First-principles data

Hf3TiAl8 in No. 160 | optB88-vdW | mean density of states in a window of roughly ±0.4 eV centred on EF 0.410 states/eV per atom
Hf3ZrBi2P2 in No. 156, Sb_Bi center (next to 6 Hf), 25% Sb doping | r2SCAN | mean density of states in a window of roughly ±0.4 eV centred on EF 0.295 states/eV per atom
CuMnTe2 in No. 115, Mn_Te^0 center, 32-atom supercell | r2SCAN | mean density of states in a window of roughly ±0.4 eV centred on EF 0.403 states/eV per atom | spin polarization around the Fermi energy 74.77 % | total magnetization of the cell 39 Bohr magnetons | largest single-site spin moment (m_max) 4.481 Bohr magnetons
Ti2GaN MAX phase, Ag_Ga center, 1/8 substitution | r2SCAN | mean density of states in a window of roughly ±0.4 eV centred on EF 0.425 states/eV per atom
Y4SbAsSe2 in No. 10, Y_i^0 center, 32-atom supercell | r2SCAN+SOC | mean density of states in a window of roughly ±0.4 eV centred on EF 0.404 states/eV per atom
Mg3Y2LuIr2Au in No. 38 | r2SCAN-L | mean density of states in a window of roughly ±0.4 eV centred on EF 0.600 states/eV per atom
Mg4AuSn in No. 166, O_i^0 center, 24-atom supercell | LAK | mean density of states in a window of roughly ±0.4 eV centred on EF 0.357 states/eV per atom
IrRh6Pd in P4/mmm, Ni substituting for Pd, 1 in 4 | r2SCAN | mean density of states in a window of roughly ±0.4 eV centred on EF 1.278 states/eV per atom
B2 NiMn in Pm-3m, Au substituting for Ni, 1 in 16 | BLYP | mean density of states in a window of roughly ±0.4 eV centred on EF 0.833 states/eV per atom | spin polarization around the Fermi energy -46.92 % | total magnetization of the cell 67.59 Bohr magnetons | largest single-site spin moment (m_max) 3.417 Bohr magnetons
Ir7Pt in No. 225, Pt_Ir^0 center (next to 10 Ir and 2 Pt), 32-atom supercell | HSE06 | mean density of states in a window of roughly ±0.4 eV centred on EF 0.844 states/eV per atom
Bi2O2Te in I4/mmm, Mg substituting for Bi, 5.56% Mg | PBEsol | mean density of states in a window of roughly ±0.4 eV centred on EF 0.129 states/eV per atom
Y4Hf4Zn7Cd in No. 12, large pair separation | HSE06 | mean density of states in a window of roughly ±0.4 eV centred on EF 0.476 states/eV per atom
antiperovskite Sc3InN | r2SCAN | mean density of states in a window of roughly ±0.4 eV centred on EF 0.458 states/eV per atom
B2 cobalt aluminide in No. 221, Mo_Co center, 1/16 substitution | LDA (VWN) | mean density of states in a window of roughly ±0.4 eV centred on EF 0.541 states/eV per atom
Sr2PtCu3Ge4 in No. 21 | PBEsol | mean density of states in a window of roughly ±0.4 eV centred on EF 0.441 states/eV per atom
Pd7Te in No. 225 | SG4 | mean density of states in a window of roughly ±0.4 eV centred on EF 1.205 states/eV per atom